DFT results

Mo2S2SeTe [P3m1], -2.4% biaxial strain in the (0001) plane
functional: PBE+D3(BJ)
strain component in the direction normal to (0001): 0.941 %

Se [No. 152], (0001) biaxial strain, ε = +1.2%
functional: PBE+D3(BJ)
strain component in the direction normal to (0001): -0.683 %